DFT results

[r2SCAN+rVV10] Tl5ICl8 (I-4): V_zz(I) = -177 ×10²¹ V/m², asymmetry parameter of the electric field gradient at I = 0.00, magnitude of e²qQ/h at the I site = 2937 MHz, maximum iodine nuclear quadrupole resonance (NQR) frequency = 881 MHz
[DFT (r2SCAN)] SrYIn6 (P4/mmm): V_zz(Sr) = 1.21 ×10²¹ V/m², asymmetry parameter of the electric field gradient at Sr = 0.00, magnitude of e²qQ/h at the Sr site = 8.92 MHz, maximum strontium nuclear quadrupole resonance (NQR) frequency = 1.49 MHz, V_zz(Y) = -2.07 ×10²¹ V/m², asymmetry parameter of the electric field gradient at Y = 0.00
[DFT (r2SCAN)] Ni5PdPt6 (Cmmm): V_zz(Pd) = -1.62 ×10²¹ V/m², asymmetry parameter of the electric field gradient at Pd = 0.20, magnitude of e²qQ/h at the Pd site = 25.8 MHz, maximum palladium nuclear quadrupole resonance (NQR) frequency = 7.69 MHz
[r2SCAN+rVV10] Rb2UO2Cl4 (C2/m): V_zz(O) = 0.44 ×10²¹ V/m², asymmetry parameter of the electric field gradient at O = 0.90, magnitude of e²qQ/h at the O site = 0.270 MHz, maximum oxygen nuclear quadrupole resonance (NQR) frequency = 0.073 MHz, V_zz(Cl) = -6.02 ×10²¹ V/m², asymmetry parameter of the electric field gradient at Cl = 0.68
[DFT (r2SCAN)] SrCa3(CO3)4 (R32): V_zz(Sr) = -3.66 ×10²¹ V/m², asymmetry parameter of the electric field gradient at Sr = 0.00, magnitude of e²qQ/h at the Sr site = 27.0 MHz, maximum strontium nuclear quadrupole resonance (NQR) frequency = 4.50 MHz, V_zz(Ca) = -1.46 ×10²¹ V/m², asymmetry parameter of the electric field gradient at Ca = 0.02
[DFT (r2SCAN)] Sc12Fe6Sb (Im-3): V_zz(Sc) = -3.16 ×10²¹ V/m², asymmetry parameter of the electric field gradient at Sc = 0.55, magnitude of e²qQ/h at the Sc site = 16.8 MHz, maximum scandium nuclear quadrupole resonance (NQR) frequency = 3.49 MHz, V_zz(Fe) = -4.34 ×10²¹ V/m², asymmetry parameter of the electric field gradient at Fe = 0.28
[DFT (r2SCAN)] Ac2AuO2 (I4/mmm): V_zz(Ac) = 6.91 ×10²¹ V/m², asymmetry parameter of the electric field gradient at Ac = 0.00, V_zz(O) = 0.62 ×10²¹ V/m², asymmetry parameter of the electric field gradient at O = 0.00, magnitude of e²qQ/h at the O site = 0.381 MHz, maximum oxygen nuclear quadrupole resonance (NQR) frequency = 0.114 MHz
[DFT (r2SCAN)] Ca2LuSbO6 (R-3): V_zz(Ca) = 4.08 ×10²¹ V/m², asymmetry parameter of the electric field gradient at Ca = 0.00, magnitude of e²qQ/h at the Ca site = 4.03 MHz, maximum calcium nuclear quadrupole resonance (NQR) frequency = 0.863 MHz, V_zz(Lu) = 11.1 ×10²¹ V/m², asymmetry parameter of the electric field gradient at Lu = 0.00
[DFT (r2SCAN)] ScRhPdGa (I-4m2): V_zz(Pd) = 3.30 ×10²¹ V/m², asymmetry parameter of the electric field gradient at Pd = 0.00, magnitude of e²qQ/h at the Pd site = 52.7 MHz, maximum palladium nuclear quadrupole resonance (NQR) frequency = 15.8 MHz, V_zz(Ga) = -1.11 ×10²¹ V/m², asymmetry parameter of the electric field gradient at Ga = 0.00
[DFT (r2SCAN)] La2FeGe2 (C2/m): V_zz(Fe) = 1.96 ×10²¹ V/m², asymmetry parameter of the electric field gradient at Fe = 1
[DFT (r2SCAN)] FeNi (P-6m2): V_zz(Fe) = 2.12 ×10²¹ V/m², asymmetry parameter of the electric field gradient at Fe = 0.00, V_zz(Ni) = -3.38 ×10²¹ V/m², asymmetry parameter of the electric field gradient at Ni = 0.00, magnitude of e²qQ/h at the Ni site = 13.3 MHz, maximum nickel nuclear quadrupole resonance (NQR) frequency = 6.63 MHz
[DFT (r2SCAN)] Ce2Rh6H (Fm-3m): V_zz(Ce) = 0.00 ×10²¹ V/m², V_zz(Rh) = -6.90 ×10²¹ V/m², asymmetry parameter of the electric field gradient at Rh = 0.00, V_zz(H) = 0.00 ×10²¹ V/m²
[DFT (r2SCAN)] ordered KIn0.5Ga0.5F3 (R-3): V_zz(K) = 1.13 ×10²¹ V/m², asymmetry parameter of the electric field gradient at K = 0.00, magnitude of e²qQ/h at the K site = 1.64 MHz, maximum potassium nuclear quadrupole resonance (NQR) frequency = 0.822 MHz, V_zz(In) = 2.21 ×10²¹ V/m², asymmetry parameter of the electric field gradient at In = 0.00
[r2SCAN+rVV10] Mg2TeI2 (R-3m): V_zz(Mg) = -0.016 ×10²¹ V/m², asymmetry parameter of the electric field gradient at Mg = 0.00, magnitude of e²qQ/h at the Mg site = 0.076 MHz, maximum magnesium nuclear quadrupole resonance (NQR) frequency = 0.023 MHz, V_zz(Te) = -0.37 ×10²¹ V/m², asymmetry parameter of the electric field gradient at Te = 0.00
[DFT (r2SCAN)] Ti3NbIn2 (Cmmm): V_zz(Nb) = 4.50 ×10²¹ V/m², asymmetry parameter of the electric field gradient at Nb = 0.61, magnitude of e²qQ/h at the Nb site = 34.8 MHz, maximum niobium nuclear quadrupole resonance (NQR) frequency = 5.62 MHz
[DFT (r2SCAN)] Nb2FeIn (P4/mmm): V_zz(In) = -9.20 ×10²¹ V/m², asymmetry parameter of the electric field gradient at In = 0.23, magnitude of e²qQ/h at the In site = 172 MHz, maximum indium nuclear quadrupole resonance (NQR) frequency = 28.5 MHz
[DFT (r2SCAN)] FeNb4C2S4 (P2/m): V_zz(Fe) = -5.02 ×10²¹ V/m², asymmetry parameter of the electric field gradient at Fe = 0.11
[r2SCAN+rVV10] In3Te3I (Pnma): V_zz(I) = 54.3 ×10²¹ V/m², asymmetry parameter of the electric field gradient at I = 0.15, magnitude of e²qQ/h at the I site = 903 MHz, maximum iodine nuclear quadrupole resonance (NQR) frequency = 270 MHz
[DFT (r2SCAN)] Sr2ScNi3As4 (P-4m2): V_zz(Sr) = 0.94 ×10²¹ V/m², asymmetry parameter of the electric field gradient at Sr = 0.15, magnitude of e²qQ/h at the Sr site = 6.95 MHz, maximum strontium nuclear quadrupole resonance (NQR) frequency = 1.16 MHz, V_zz(Sc) = 1.11 ×10²¹ V/m², asymmetry parameter of the electric field gradient at Sc = 0.00
[DFT (r2SCAN)] HfZr3Sb2 (P-4m2): V_zz(Hf) = 4.23 ×10²¹ V/m², asymmetry parameter of the electric field gradient at Hf = 0.00, magnitude of e²qQ/h at the Hf site = 345 MHz, maximum hafnium nuclear quadrupole resonance (NQR) frequency = 73.8 MHz, V_zz(Sb) = -2.11 ×10²¹ V/m², asymmetry parameter of the electric field gradient at Sb = 0.76
[DFT (r2SCAN)] CaLaCu4Si2 (P-6m2): V_zz(Ca) = -2.13 ×10²¹ V/m², asymmetry parameter of the electric field gradient at Ca = 0.00, magnitude of e²qQ/h at the Ca site = 2.10 MHz, maximum calcium nuclear quadrupole resonance (NQR) frequency = 0.451 MHz, V_zz(La) = -8.19 ×10²¹ V/m², asymmetry parameter of the electric field gradient at La = 0.00
[DFT (r2SCAN)] Sr2Pd3Ga4Al (P-4m2): V_zz(Sr) = 2.59 ×10²¹ V/m², asymmetry parameter of the electric field gradient at Sr = 0.25, magnitude of e²qQ/h at the Sr site = 19.1 MHz, maximum strontium nuclear quadrupole resonance (NQR) frequency = 3.16 MHz, V_zz(Al) = -0.97 ×10²¹ V/m², asymmetry parameter of the electric field gradient at Al = 0.00
[DFT (r2SCAN)] NbFe2B (Cmcm): V_zz(B) = 0.07 ×10²¹ V/m², asymmetry parameter of the electric field gradient at B = 0.71, magnitude of e²qQ/h at the B site = 0.067 MHz, maximum boron nuclear quadrupole resonance (NQR) frequency = 0.036 MHz
[r2SCAN+U+rVV10] CsMgTiI6 (C2): V_zz(Cs) = -5.21 ×10²¹ V/m², asymmetry parameter of the electric field gradient at Cs = 0.01, magnitude of e²qQ/h at the Cs site = 0.432 MHz, maximum cesium nuclear quadrupole resonance (NQR) frequency = 0.093 MHz, V_zz(Mg) = -0.08 ×10²¹ V/m², asymmetry parameter of the electric field gradient at Mg = 0.84